Calculated properties

crystal; symmetry; method; electronic density of states near the Fermi level (within about 0.2 eV) [states/eV per atom]; spin polarisation of the electronic states near the Fermi level [%]; maximum local spin moment [μ_B]
Ti3CuAl2; P2/m; PBE; 1.018; -8.42; 0.299